Calculated properties

- NaCrSe2 in R3m, (11-20) surface plane, slab thickness = 7.4 Å: LDA (remark: doubtful: it includes the strain energy of another functional's geometry) surface formation energy 0.8 J/m2
- Au4Cu4Sn in I4/m, (001) surface plane, slab thickness = 6.5 Å: PBEsol surface formation energy 1.1 J/m2
- Ti2NSb in P6_3/mmc, (10-10) surface plane, slab thickness = 13.9 Å: PBEsol surface formation energy 2.2 J/m2
- LaPd7As2 in I4/mmm, (100) surface plane, slab thickness = 6.2 Å: MACE-MPA-0 (machine-learned potential) surface formation energy 1.0 J/m2
- CuPtSb in F-43m, (110) surface plane, slab thickness = 10.7 Å: AM05 (remark: doubtful: it includes the strain energy of another functional's geometry) surface formation energy 1.1 J/m2
- Y2Pt6Si in C2/m, (100) surface plane, slab thickness = 9.3 Å: PET-MAD-S 1.6 (machine-learned potential) surface formation energy 1.6 J/m2
- InSiO3 in P-31m, (11-20) surface, 4.8 Å film: PBEsol surface formation energy 0.9 J/m2
- Ta4GaGeC2 in P-6m2, (11-20) surface plane, slab thickness = 4.7 Å: PBEsol surface formation energy 2.7 J/m2